{"formula": "Cu₂InScO₄", "sg": "P3̄m1", "xc": "DFT-PBEsol", "mean atomic volume [Å3/atom]": 13.3}